formula	system	method	remark	quadrupole coupling C_Q of ¹⁷O [MHz]
amorphous InGaZnO4	O atom (bonded to 1 In and 2 Ga; 3.80 Å from the defect) at interstitial H (charge +1; as a hydroxyl; nearest metals In at 2.4 Å, Zn at 2.5 Å, Zn at 2.6 Å, In at 2.6 Å and Ga at 2.7 Å)	HSE06 on r²SCAN geometries	such values missed their lab check; a learned potential made the glass; the sign means little, as η is near 1	-3.01